AM05 predicts that FeMnP2 (Cm) (remark: doubtful: it includes the strain energy of another functional's geometry) has an E_form of -0.7 eV per atom.
rev-vdW-DF2 gives Cu2O4SnZn (P4mm) (at 6 GPa) an average DOS within approximately ±0.2 eV of the Fermi level of 0.341 states/eV per atom.
PET-OMat-S (machine-learned potential) predicts that ordered In0.5Al0.5N (Pmc2_1) has a volume per atom of 13 A^3/atom.
DFT (PBE) gives O4TaTi (P-4m2) an average DOS within approximately ±0.2 eV of the Fermi level of 0.709 states/eV per atom, a spin polarization P close to the Fermi level of 84.17 % and a maximum local spin moment of 0.702 μB.
DFT (PBE) gives Mn3Ga2Al10 (Cm) a calculated E_g sampled on the k-grid (possibly larger than the full-zone gap, set to 0 when less than 0.1 eV) of 0.00 eV.
rev-vdW-DF2 predicts that TaW (Cmmm) (-1.2% biaxial strain in the (001) plane) has a volume per atom of 17 A^3/atom.
PBE+U predicts that CoF2O2V (Ama2) has a maximum local spin moment of 2.740 μB.
DFT (PBEsol) predicts that ScInGa2Al2N6 (Cm) (+1% biaxial strain in the (100) plane, other dimensions held) has a strain energy of 2.785 meV per atom and a mean in-plane normal stress in the tension-positive convention of 3.798 GPa.
DFT (PBEsol) predicts that a two-dimensional structure of MoSSe has a calculated band gap of 1.7 eV.
DFT (PBEsol) predicts that Ni5Co3Al8 (Pmmm) (on the lattice of Ru5Co3Al8) has a mean nearest-neighbour distance of 2.525 angstrom and a mean radius of the first coordination shell around the nickel site of 2.632 angstrom.
DFT (PBEsol) predicts that a two-dimensional structure of nickel dichloride (+1.2% biaxial strain in its plane) has a lowest zone-centre optic mode frequency (negative when imaginary) of 171.9 1/cm.
DFT (PBEsol) gives Au2In2O3S3 (C2) (-1% biaxial strain in the (100) plane) a maximum distance from O to its first-shell neighbors of 2.247 angstrom and a strain perpendicular to the (100) plane of 1.068 %.